Computed values

We ran DFT-r2SCAN on Ce₄Pd₁₀In₂₁ (space group #12) and found that its mean net atomic charge of Ce from Bader analysis is 1.39 e, its mean net atomic charge of Pd from Bader analysis is -0.93 e and its mean net atomic charge of In from Bader analysis is 0.18 e.